| Compound | Symmetry | Case | Functional | Remark | Result |
|---|---|---|---|---|---|
| diffusion of the interstitial N along the (103)[010] symmetric tilt grain boundary in C11b MoSi2 | - | - | DFT-PBEsol | not checked against measurements | migration barrier along [010] 0.82 eV; migration barrier along [-301] 1.88 eV; excess migration barrier over bulk for the easiest direction -0.12 eV; migration barrier in the easiest direction minus the bulk's, plus the segregation energy -1.33 eV |
| intermetallic Ru2Al3 | I4/mmm | Ni diffusion via vacancies, substituting for Al, as a complex with a vacant Al site | optB86b-vdW on r2SCAN geometries | not checked against measurements; an upper bound; activation energies built on it missed their lab check | barrier to migration parallel to the (001) plane 0.82 eV; upper-bound activation energy for migration in three dimensions 2.32 eV; E_saddle,max (solute hops) − E_min (solute–vacancy pair) 0.38 eV |
| diffusion of the interstitial H along the coincidence interface of C54 TiSi2(001) with Ru(0001) | - | matched at 1:3 surface cells, rotated by 29.9°, Ru strained by 2% and 1.4%, with a the shortest axis and c the longest | DFT-PBEsol | the same calculation in r2SCAN missed its lab check; an idealized interface; the defect probably lies lower away from the interface | migration barrier along [110] 0.46 eV; migration energy in the plane, orthogonal to [110] 0.46 eV; excess migration barrier over bulk for the easiest direction 0.02 eV; migration barrier in the easiest direction minus the bulk's, plus the segregation energy -0.08 eV |
| intermetallic IrAl | Pm-3m | Rh diffusion via vacancies, substituting for Al, as a complex with a vacant Al site | PBEsol on r2SCAN geometries | not checked against measurements; an upper bound; activation energies built on it missed their lab check | 3D migration barrier 2.18 eV; E_saddle,max (solute hops) − E_min (solute–vacancy pair) 1.55 eV |
| intermetallic Ni2Al3 | P-3m1 | Pt diffusion via vacancies, substituting for Al, as a complex with a vacant Al site | DFT-r2SCAN | not checked against measurements; an upper bound; activation energies built on it missed their lab check | barrier to migration parallel to the (001) plane 1.46 eV; upper-bound activation energy for migration in three dimensions 2.27 eV; E_saddle,max (solute hops) − E_min (solute–vacancy pair) 1.41 eV |
| Ag | Fm-3m | Cd diffusion via vacancies, substituting for Ag, as a complex with a vacant Ag site | RPBE on r2SCAN geometries | not checked against measurements | 3D migration barrier 0.54 eV; E_saddle,max (solute hops) − E_min (solute–vacancy pair) 0.40 eV; E_b(solute–vacancy), with E_b > 0 for attraction 0.07 eV |
| diffusion of the pair of substitutional Mg and a vacancy on Al sites along the Σ5 (310)[001] symmetric tilt grain boundary in θ-CuAl2 | - | - | DFT-r2SCAN | not checked against measurements | migration barrier along [001] 1.33 eV; migration barrier along [1-30] 2.12 eV; excess migration barrier over bulk for the easiest direction 0.30 eV; migration barrier in the easiest direction minus the bulk's, plus the segregation energy -0.41 eV |
| tungsten carbide (WC) | P-6m2 | Ge diffusion via vacancies, substituting for W, as a complex with a vacant W site | RPBE on r2SCAN geometries | not checked against measurements; activation energies built on it missed their lab check | barrier to migration parallel to the (001) plane 3.34 eV; upper-bound activation energy for migration in three dimensions 4.03 eV; E_saddle,max (solute hops) − E_min (solute–vacancy pair) 0.37 eV |
| tantalum nitride (Ta5N6) | P6_3/mcm | Re diffusing interstitially | DFT-r2SCAN | not checked against measurements; the ideal crystal is unstable in this method; a lower path may be missing; may be a little too low, as the path may rely on the cell's periodic images | barrier to migration parallel to the (001) plane 3.71 eV; upper-bound activation energy for migration in three dimensions 5.13 eV; solution energy at the highest saddle point, relative to bulk Re 8.11 eV |
| Mo2N | I41/amd | Mg migration by the interstitial mechanism | RPBE on r2SCAN geometries | not checked against measurements; the host's order may not be its lowest; the perfect host can distort, which makes this less sure; a lower path may be missing | 3D migration barrier 0.66 eV; solution energy at the highest saddle point, relative to bulk Mg 6.09 eV |
| Ti2AlN | P63/mmc | Ga migration by the vacancy mechanism, on Al's site, paired with a vacancy of Al | optB86b-vdW on r2SCAN geometries | not checked against measurements; activation energies built on it missed their lab check | barrier to migration parallel to the (001) plane 0.72 eV; E_saddle,max (solute hops) − E_min (solute–vacancy pair) 0.64 eV |
| intermetallic Mo3Al | Pm-3n | Zn diffusion via vacancies, substituting for Mo, as a complex with a vacant Mo site | DFT-r2SCAN | not checked against measurements; an upper bound; activation energies built on it missed their lab check | 3D migration barrier 3.43 eV; E_saddle,max (solute hops) − E_min (solute–vacancy pair) 1.81 eV |